Computed values

Ni4Si (I4/m) by DFT (r2SCAN) => signed spin polarisation of the current (majority +, minority −) 0.00 %, smallest principal plasma frequency 4.14 eV, max. eigenvalue of the ω_p tensor 4.65 eV, ρ × λ 8.2 10⁻¹⁶ Ω m², product of bulk resistivity and mean free path along the most favourable axis 7.8 10⁻¹⁶ Ω m², worst-axis ρλ product 8.8 10⁻¹⁶ Ω m²
VRu₆Ir₂ (Cmcm) by DFT (r2SCAN) => signed spin polarisation of the current (majority +, minority −) 0.00 %, smallest principal plasma frequency 4.00 eV, max. eigenvalue of the ω_p tensor 4.22 eV, ρ × λ 11.3 10⁻¹⁶ Ω m², product of bulk resistivity and mean free path along the most favourable axis 11.0 10⁻¹⁶ Ω m², worst-axis ρλ product 11.7 10⁻¹⁶ Ω m²